{"formula": "(0 1 0)-oriented ordered AlP0.75As0.25 surface", "sg": "Cm", "case": "3.9 Å film", "xc": "DFT (PBE)", "surface energy [J m-2]": 0.66}
{"formula": "(0 1 0)-oriented PtIrSi2 surface", "sg": "P2_1/m", "case": "3.6 Å film", "xc": "DFT (PBE)", "density of states within about 0.2 eV of the Fermi energy [states/eV per atom]": 0.512}
{"formula": "TaNbP2", "sg": "Cm", "case": "neutral P vacancy (site 6 of 6), 36-atom cell, from the pure elements", "xc": "PET-OMAD-S (machine-learned potential)", "formation energy E_f [eV]": 4.23}
{"formula": "MoW2Si6", "case": "(001) film, about 10 Å thick ({100} on the underlying tetragonal axes), with Ta for the outermost W", "xc": "DFT (LDA)", "work function Φ [eV]": 5.07}
{"formula": "SnO2", "sg": "P3221", "xc": "HSE06@PBE", "computed minimum vertical band gap [eV]": 3.446, "lab value": "SnO2 (tetragonal, P42/mnm): band gap = 3.6 eV"}
{"formula": "ordered Sn0.125Si0.875", "sg": "P3m1", "case": "neutral silicon monovacancy (VSi) (site 3 of 7), 32-atom cell", "xc": "DFT (PBEsol)", "density of states within about 0.4 eV of the Fermi energy [states/eV per atom]": 0.191}
{"formula": "cinnabar-type mercury selenide", "xc": "HSE06@PBE", "computed band gap [eV]": 1.61, "lab value": "HgSe (F-43m): band gap = 0.0 eV (zero-gap material)"}
{"formula": "(1 1 0)-oriented ordered Ge0.5Si0.5O2 surface", "sg": "C222_1", "case": "5.1 Å film", "xc": "vdW-DF2", "EA [eV]": 4.66}
{"formula": "Ca12Bi2PSb3O3", "sg": "Fmm2", "xc": "SevenNet-0+D3(BJ) (machine-learned potential)", "VRH shear modulus G [GPa]": 20.97, "E_Hill [GPa]": 54.92, "largest normal-mode wavenumber at the simulation cell's Brillouin-zone center [cm^-1]": 362.8, "ΔH_mix relative to Ca4BiSbO (I4mm) and Ca4PSbO (I4mm) [meV/atom]": -1.002}
{"formula": "tetragonal GeS2", "sg": "I-42d", "case": "(110) surface, 7.9 Å film", "xc": "PBEsol+D3(BJ)", "EA [eV]": 4.66}
{"formula": "TaW2TiSi4", "sg": "Pmm2", "case": "zinc-on-silicon substitution (ZnSi) (next to 6 Si, 2 Ta, 1 Ti and 3 W), 25% Zn", "xc": "DFT (r2SCAN)", "density of states within about 0.4 eV of the Fermi energy [states/eV per atom]": 0.536}
{"formula": "Al2W3Ti3C4", "sg": "P-3m1", "case": "hafnium-on-tungsten substitution (HfW) (3-fold site), 11.1% Hf", "xc": "DFT (PBE)", "density of states within about 0.4 eV of the Fermi energy [states/eV per atom]": 0.383}
{"formula": "bcc vanadium", "xc": "vdW-DF-C09", "density of states within about 0.2 eV of the Fermi energy [states/eV per atom]": 1.707, "Fermi velocity averaged over the Fermi surface [10⁵ m/s]": 4.088}
{"formula": "(1 1 0)-oriented AlWAs surface", "sg": "I4mm", "case": "11.6 Å film", "xc": "DFT (PBEsol)", "surface energy [J m-2]": 2.02}
{"formula": "(1 1 0)-oriented rock-salt yttrium nitride surface", "sg": "Fm-3m", "case": "3.5 Å film", "xc": "DFT (PBEsol)", "VBM depth below vacuum [eV]": 2.78}
{"formula": "Nb2CN", "sg": "Imm2", "xc": "DFT (r2SCAN)", "cell length a [Å]": 3.003, "b-axis length [Å]": 5.720, "lattice constant c [Å]": 5.204, "mass density [g/cc]": 7.869, "average nearest-neighbour interatomic distance [Å]": 2.228, "shortest interatomic distance [Å]": 2.225}
{"formula": "(1 1 0)-oriented NbTiCN surface", "sg": "P4/mmm", "case": "4.3 Å film", "xc": "DFT (PBEsol)", "work function Φ [eV]": 3.11}
{"formula": "Mg2SeS", "sg": "P4/mmm", "xc": "r2SCAN+D3(BJ)-ATM", "computed band gap [eV]": 2.87}
{"formula": "half-Heusler BiPtGd", "case": "neutral oxygen interstitial defect (O_i), 24-atom cell", "xc": "DFT (PBE)", "computed HOMO-LUMO gap [eV]": 0.000}
{"formula": "SnSi5C6", "sg": "P3m1", "xc": "DFT (PBE)", "VRH shear modulus G [GPa]": 154.4, "E_Hill [GPa]": 365.1, "C11 [GPa]": 422.9, "C12 [GPa]": 86.52}
{"formula": "WSTe", "case": "antimony-on-tellurium substitution (SbTe) in a sheet, 14.3% Sb", "xc": "PBE+D3(BJ)", "remark": "doubtful", "net spin magnetisation per cell [μB]": 0.000, "maximum local spin moment [μB]": 0.000}
{"formula": "PbMnI4", "sg": "R-3m", "case": "Cl substituting for I (next to 3 Mn), 1 in 16", "xc": "PBE+D3(BJ)", "ΔE_sub [eV]": -0.38}
{"formula": "titanium monosulfide (TiS)", "sg": "P6_3/mmc", "case": "(10-10)-oriented surface, 11.3 Å film", "xc": "DFT (PBE)", "work function Φ [eV]": 3.96}
{"formula": "Cu3Au-type Pt3Cd", "xc": "DFT (PBEsol)", "average volume per atom [Å3/atom]": 15.8}